Calculated properties

With r2SCAN+rVV10 with HSE06 band edges, we obtain for Al on Zn's site in ZnSnSbAs [Cc] (in the growth that favours it most) an E_f(q = +1, EF = E_VBM) of 0.29 eV and an E_f(q = 0, EF = E_VBM) of 0.80 eV.
With r2SCAN+rVV10 with HSE06 band edges, we obtain for N vacancy in C6H6N4O3Pb [P-1] (site 2i at 0.32 0.63 0.91, in equilibrium with the phases into which the crystal would decompose) (remark: further charges may be stable; Its formation energy is below zero at every Fermi level, so either the crystal takes up this defect in bulk, or a competing phase that would limit it isn't listed) an E_f(q = +1, EF = E_VBM) of -3.14 eV and an E_f(q = 0, EF = E_VBM) of -0.62 eV.
With r2SCAN with HSE06 band edges, we obtain for interstitial H in Y6TeO12 [R-3] (in the growth that favours it most) (remark: further charges may be stable) an E_f(q = +1, EF = E_VBM) of -1.75 eV and an E_f(q = -1, EF = E_VBM) of 5.19 eV.
With r2SCAN+rVV10 with HSE06 band edges, we obtain for V_Mg in BaMg2P2 [P-3m1] (under the most favorable growth conditions for the defect) an E_f(q = -1, EF = E_VBM) of 3.25 eV and an E_f(q = -2, EF = E_VBM) of 4.02 eV.
Calculations on H_i in tetragonal YPO4 (under the most favorable growth conditions for the defect) with r2SCAN with HSE06 band edges yield an E_f(q = +1, EF = E_VBM) of -1.75 eV, an E_f(q = 0, EF = E_VBM) of 3.68 eV and an E_f(q = -1, EF = E_VBM) of 7.80 eV.
Calculations on Al_Mg in La3MgAlS7 [P63] (under the most favorable growth conditions for the defect) with r2SCAN with HSE06 band edges (remark: further charges may be stable) yield an E_f(q = +1, EF = E_VBM) of -2.04 eV.
With r2SCAN with HSE06 band edges, we obtain for V_Br in TbBi2O4Br [P4/mmm] (under the most favorable growth conditions for the defect) an E_f(q = +1, EF = E_VBM) of -1.68 eV and an E_f(q = 0, EF = E_VBM) of 0.59 eV.
Calculations on V_Mg in ordered Mg0.5Hg0.25Zn0.25Se [I-42m] (under the most favorable growth conditions for the defect) with r2SCAN+rVV10 with HSE06 band edges yield an E_f(q = +4, EF = E_VBM) of 1.20 eV, an E_f(q = +3, EF = E_VBM) of 1.02 eV, an E_f(q = +2, EF = E_VBM) of 0.99 eV, an E_f(q = +1, EF = E_VBM) of 1.99 eV, an E_f(q = 0, EF = E_VBM) of 2.10 eV and an E_f(q = -1, EF = E_VBM) of 2.77 eV.